Simulation summary

Compound	Space group	System	Theory	Remark	Result
Hf<sub>2</sub>CSe MAX phase	-	point defect V<sub>Hf</sub> (q = 0), 32-site supercell, all Δμ = 0 relative to the elemental phases	HSE06	doubtful: it includes the strain energy of another functional's geometry	ΔE<sub>f</sub> 3.8 eV
MgHfBi	I4/mmm	Zr substituting for Hf, 1 in 10	mBEEF	doubtful: it includes the strain energy of another functional's geometry	ΔE<sub>sub</sub> -0.4 eV
W2SO5	P4mm	-	r2SCAN	-	ρ 5.532 g/cm³; average distance from each atom to its closest neighbor 1.878 Å; cell parameter a 5.207 Å; average O nearest-neighbor distance 1.861 Å; average S nearest-neighbor distance 2.113 Å
CoIr<sub>3</sub>Si<sub>2</sub>	Pmc2<sub>1</sub>	point defect Co<sub>Ir</sub> (q = 0) (next to 8 Ir and 5 Si), 24-site supercell, all Δμ = 0 relative to the elemental phases	MACE-MPA-0 (machine-learned potential)	-	ΔE<sub>f</sub> 0.0 eV
AlNiYb	P-62m	(10-10)-oriented surface, film 22.8 angstroms in thickness	r2SCAN	doubtful	near-Fermi-level density of states (DOS, window half-width ≈ 0.2 eV) 1.609 states/eV per atom
Ag<sub>2</sub>Ca<sub>3</sub>F<sub>8</sub>	P2/m	(1 0 0)-oriented surface, film 13.3 angstroms in thickness	HSE03+SOC	doubtful: it includes the strain energy of another functional's geometry	surface energy σ 0.3 J m-2
TiZr<sub>2</sub>HfN<sub>4</sub>	P3m1	-	PBEsol	without LO-TO splitting	top zone-centre optical mode 666 cm^-1
RuLa<sub>2</sub>Si	R3m	-	r2SCAN	-	near-Fermi-level density of states (DOS, window half-width ≈ 0.2 eV) 0.910 states/eV per atom; mean Fermi velocity ⟨v<sub>F</sub>⟩ 2.371 10⁵ m/s
RuV<sub>2</sub>	P-3m1	-	optB86b-vdW	doubtful: it includes the strain energy of another functional's geometry	formation energy -0.2 eV per atom
Zn<sub>2</sub>HgTe<sub>3</sub>	I-4m2	(1 0 0)-oriented surface, film 8.8 angstroms in thickness	HSE06	-	surface energy σ 0.2 J m-2
Ti<sub>2</sub>CAs	P6<sub>3</sub>/mmc	-	PBEsol	-	formation energy -1.0 eV per atom
PtNiTl<sub>4</sub>Br<sub>8</sub>	I4/mmm	-	r2SCAN+rVV10	doubtful: it includes the strain energy of another functional's geometry	E<sub>mix</sub> (ref. Tl<sub>2</sub>PtBr<sub>4</sub> and Tl<sub>2</sub>NiBr<sub>4</sub>, both P4/mmm) -0.884 meV atom⁻¹